Computed values

V2WTaGeSi [Pm, #6]
functional: DFT-PBEsol
volume: 14.2 Å³ per atom

PbHgBa [P63/mmc, #194]
functional: SevenNet-0 (machine-learned potential)
volume: 36.2 Å³ per atom

AlCuSSe [C2, #5]
functional: DFT-HSE06
volume: 20.2 Å³ per atom

USbBi [P4/nmm, #129], biaxially strained by +3.6% in the (100) plane
functional: SevenNet-0 (machine-learned potential)
volume: 29.5 Å³ per atom